Computed values

Zn₆S₃SeTe₂ [P3m1], ε_biax = +0.8% in the (0001) plane by MACE-MPA-0+D3(BJ) (machine-learned potential) → strain-induced change in total energy 1.006 meV/atom, direction-averaged in-plane stress σ_ip (positive for tension) 0.869 GPa
PtCuSn₂ [Pnnm], ε_biax = +1.5% in the (001) plane by PET-OMAD-S (machine-learned potential) → strain-induced change in total energy 4.014 meV/atom, direction-averaged in-plane stress σ_ip (positive for tension) 2.242 GPa
h-BN [P63/mmc], -0.8% uniaxial strain along [1-100] by rev-vdW-DF2 → strain-induced change in total energy 1.574 meV/atom, uniaxial stress (+ tensile, − compressive) -6.803 GPa
rock-salt TiN [Fm-3m], +1.5% biaxial strain in the (001) plane by MEAM (force field) → strain-induced change in total energy 8.808 meV/atom, direction-averaged in-plane stress σ_ip (positive for tension) 9.452 GPa
Ge [P43212], +2.4% uniaxial strain along [110], other dimensions held by CHGNet 0.3.0 (machine-learned potential) (remark: doubtful: it relaxed to a cell whose proportions differ from the given one's by over 8%) → strain-induced change in total energy 1.627 meV/atom, uniaxial stress (+ tensile, − compressive) 1.100 GPa
ordered In₀.₇₅Ga₀.₂₅Se [P3m1], uniaxial strain ε = -1.2% along [1-100] by PET-OMat-S+D3(BJ) (machine-learned potential) → strain-induced change in total energy 0.743 meV/atom, uniaxial stress (+ tensile, − compressive) -0.725 GPa
zinc-blende CdTe [F-43m], ε_biax = +1.2% in the (001) plane by PBE+D3(BJ) → strain-induced change in total energy 1.160 meV/atom, direction-averaged in-plane stress σ_ip (positive for tension) 0.439 GPa
trigonal Te, uniaxial strain ε = +1.6% along [11-20] by DFT-LDA → strain-induced change in total energy 0.621 meV/atom, uniaxial stress (+ tensile, − compressive) 0.517 GPa
CePd₂Ga₂ [P4/nmm], ε_biax = -0.75% in the (110) plane by PET-OMat-S (machine-learned potential) → strain-induced change in total energy 0.081 meV/atom, direction-averaged in-plane stress σ_ip (positive for tension) -0.108 GPa
ordered Sn₀.₅Ge₀.₅O₂ [Cmmm], uniaxial strain ε = +3% along [100] by rigid-ion Morse (force field) → strain-induced change in total energy 10.48 meV/atom, uniaxial stress (+ tensile, − compressive) 10.27 GPa
InSn [P6₃/mmc], ε_biax = +0.5% in the (11-20) plane by MACE-MPA-0 (machine-learned potential) → strain-induced change in total energy 0.068 meV/atom, direction-averaged in-plane stress σ_ip (positive for tension) 0.069 GPa
Ni2Al5 [I4/mmm], +1.2% uniaxial strain along [110] by MACE-MPA-0 (machine-learned potential) → strain-induced change in total energy 0.975 meV/atom, uniaxial stress (+ tensile, − compressive) 1.864 GPa